Simulation summary

Crystal, System, Theory, Remark, Electric quadrupole interaction constant C_Q(⁶⁷Zn) [MHz]
a-InGaZnO4 (cooling rate 270 K/ps), "Zn atom (bonded to 4 O; 3.50 Å from the defect) at interstitial H (charge +1; as a hydroxyl; nearest metals Zn at 2.4 Å, In at 2.6 Å, Ga at 2.6 Å, In at 2.8 Å and In at 2.9 Å)", LAK on r²SCAN geometries, such values missed their lab check; a learned potential made the glass, -21.7